added nickel atom in amorphous SiOₓ at x = 1.75, ground-state site in each structural model, averaged over models by DD-PBE0 on r²SCAN geometries (remark: not checked against measurements; the glass is a bond-switching model) -> transition level above valence band (+2/+1) 2.13 eV, transition level above valence band (+1/0) 4.88 eV, transition level above valence band (0/-1) 5.59 eV
4H-carborundum in P6₃mc, complex formed by a missing silicon atom and a vanadium atom occupying a silicon lattice site, Si_h–Si_k site pair, M(q = 0) = 1 μ_B, M(q = -1) = 2 μ_B by HISS (remark: the same atoms are lower as another defect; the spin is unsure; may be a broken-symmetry spin state; this method missed its lab check) -> transition level above valence band (0/-1) 1.98 eV, transition level below conduction band (0/-1) 1.70 eV
Zn₃MgSe₄ in P4̄3m, Cᵢ, ordered phase of the alloy by G0W0 from r²SCAN + r²SCAN relaxation energies (remark: a lower state may be missing; the host's gap may be too narrow; not converged with the cell's size; not checked against measurements) -> transition level above valence band (+2/+1) 0.86 eV
amorphous HfO₂ with one added Pt atom, ground-state site in each structural model, averaged over models by HSE06 on r²SCAN geometries (remark: not checked against measurements; a learned potential made the glass) -> transition level above valence band (+4/+2) 1.32 eV, transition level above valence band (+2/0) 2.72 eV, transition level above valence band (0/-1) 4.57 eV
alpha-Al2O3 in R-3c, interstitial Fe, net spin 2 μB at charge +4 and 1 μB at charge +3 by HISS (remark: an unsure charge correction; this method missed its lab check) -> transition level above valence band (+4/+3) 0.40 eV, transition level below conduction band (+4/+3) 9.04 eV
rhombohedral lanthanum aluminum oxide, In(La) by DD-RSH-CAM (remark: r2SCAN misplaces the host's 4f levels; the host's gap may be too wide) -> transition level above valence band (0/-2) 4.25 eV, transition level below conduction band (0/-2) 2.17 eV
diamond-cubic germanium, S(Ge)–Ga(Ge) center, spin-polarized, total moment 1 μB at charge state 0 and 0 μB at charge state -1 by DD-r²SCAN (remark: it has rearranged away from the named sites) -> transition level above valence band (0/-1) 0.63 eV, transition level below conduction band (0/-1) 0.07 eV
InAlP2 in P-4m2, Na on In's site by G0W0 from r²SCAN + r²SCAN relaxation energies (remark: not converged with the cell's size; not checked against measurements) -> transition level above valence band (-1/-2) 1.02 eV
1T-hafnium disulphide, Si(S) by r²SCAN+rVV10 with HSE06 band edges (remark: not converged with the cell's size; a charge may not be stable) -> transition level above valence band (+3/0) 1.39 eV, transition level below conduction band (+3/0) 0.47 eV
2H-aluminium nitride, V(Al)–Zn(Al) center, spin-polarized, total moment 3 μB at charge state +1 and 2 μB at charge state 0 by HSE06 (remark: the same atoms are lower as another defect; the spin is unsure; may be a broken-symmetry spin state) -> transition level above valence band (+1/0) 0.51 eV, transition level below conduction band (+1/0) 5.08 eV
Y₃Al₅O₁₂ garnet, Auᵢ by DD-RSH-CAM (remark: a lower state may be missing; spin-orbit coupling matters here, and is left out; less sure for a partly filled d or f shell; the host's gap may be too wide; this method missed its lab check) -> transition level above valence band (+3/+1) 2.84 eV, transition level below conduction band (+3/+1) 5.24 eV, transition level above valence band (+1/-1) 5.88 eV, transition level below conduction band (+1/-1) 2.20 eV
hexagonal La2O3 in P-3m1, C on O's site, net spin 1 μB at charge +1 and 2 μB at charge 0, in a metastable form at charge 0 by HSE06 (remark: one charge is never the lowest (negative U)) -> transition level above valence band (+1/0) 4.42 eV, transition level below conduction band (+1/0) 0.82 eV